First-principles data

r²SCAN shifted to the HSE06 gap run on hexagonal SmPO4 finished: refractive index perpendicular to the c axis at 589 nm = 1.65, refractive index along the c axis at 589 nm = 1.70
HSE run on Mn3Cr4CmO12 (Im-3, No. 204) finished: theoretical energy gap = 3.13 eV
r²SCAN+rVV10 run on PtCa4 (Cmce, No. 64) finished: interband imaginary permittivity ε″ at 0.5 eV = 69, interband imaginary permittivity ε″ at 0.75 eV = 59, interband imaginary permittivity ε″ at 1 eV = 33, interband imaginary permittivity ε″ at 1.25 eV = 19, interband imaginary permittivity ε″ at 1.5 eV = 12, interband imaginary permittivity ε″ at 2 eV = 6.4
r²SCAN run on Ba2RhCuGa6 (R-3m) finished: N(E_F) = 0.41 per eV per atom
r²SCAN run on PtLa2Ge (P2_1/m, No. 11) finished: average Bader charge of La = 1.49 e, average Bader charge of Pt = -1.63 e, average Bader charge of Ge = -1.35 e
r²SCAN run on TaFeRbSe3 (P2_1/m, No. 11) finished: mean Bader basin volume V_Bader of Rb = 27.6 Å3, mean Bader basin volume V_Bader of Fe = 12.8 Å3, mean Bader basin volume V_Bader of Ta = 14.0 Å3, mean Bader basin volume V_Bader of Se = 30.4 Å3
r²SCAN run on GaCu2YGe (P4/nmm, No. 129) finished: interband imaginary permittivity ε″ at 3 eV = 12, interband imaginary permittivity ε″ at 5 eV = 8.0
r²SCAN run on HfCr3Pt12 (P4/mmm) finished: Cr–Pt nearest-neighbor distance = 2.73 Å, shortest Pt–Pt bond length = 2.75 Å, Hf–Pt nearest-neighbor distance = 2.78 Å
r²SCAN run on La2Co2SiC (Immm) finished: Co quadrupolar coupling constant C_Q (absolute value) = 40.7 MHz, highest zero-field quadrupole resonance frequency of the Co nuclei = 8.23 MHz, silicon electric field gradient (V_zz) = -4.32 ×10²¹ V/m², EFG asymmetry parameter η at the Si site = 0.82, carbon electric field gradient (V_zz) = -3.06 ×10²¹ V/m², EFG asymmetry parameter η at the C site = 0.08
r²SCAN run on SrRh6SiP3 (P-6m2) finished: interband imaginary permittivity ε″ at 0.5 eV = 53, interband imaginary permittivity ε″ at 0.75 eV = 30, interband imaginary permittivity ε″ at 1 eV = 25, interband imaginary permittivity ε″ at 1.25 eV = 18, interband imaginary permittivity ε″ at 1.5 eV = 22, interband imaginary permittivity ε″ at 2 eV = 21
r²SCAN run on VAl13 (C2/m) finished: V 3d contribution to N(E_F) in states per eV per V atom = 1.20, Al 3p contribution to N(E_F) in states per eV per Al atom = 0.22
r²SCAN run on Re3Sc2Si4 (P4_12_12, No. 92) finished: mean Bader basin volume V_Bader of Sc = 10.3 Å3, mean Bader basin volume V_Bader of Re = 19.1 Å3, mean Bader basin volume V_Bader of Si = 14.3 Å3